r²SCAN+D3(BJ) gives an As-for-O substitution (next to 1 W) in monoclinic magnesium tungstate (sublattice concentration 1/16) a net spin moment of the cell of 1 μB.